DFT results

Task: estimate the PBEsol on HSE06 geometries result for a F-for-O substitution paired with a Cl-for-O substitution (F_O–Cl_O) in baddeleyite (zirconia) (charge +1, spin 1/2, on the O site with 3 Zr at a mean 2.09 Å and the O site with 3 Zr at a mean 2.09 Å, about C1 symmetry, nucleus: Zr with 7 O at 2.05 to 2.28 Å, 3.18 Å from the atom with the most spin) (remark: hardly checked against measurements for such a metal; much of the isotropic part may be the PAW potential's error; the isotropic part is numerically unsure by about 3 MHz; the orbital term is left out, and may be large; the isotropic part lacks core polarization).
Answer: a_iso(⁹¹Zr) 18.1 MHz

Q: What does HSE06 give for Sc on Hf's site in HfZrO4 (space group Pc) (polar orthorhombic phase, Hf and Zr in alternate (001) planes, charge +1, spin 1, about C1 symmetry, nucleus: Zr with 7 O at 2.10 to 2.24 Å, 2.16 Å from the atom with the most spin) (remark: a lower, rearranged state exists; the isotropic part is numerically unsure by about 3 MHz; the isotropic part lacks core polarization)?
A: The a_iso(⁹¹Zr) is 6.39 MHz.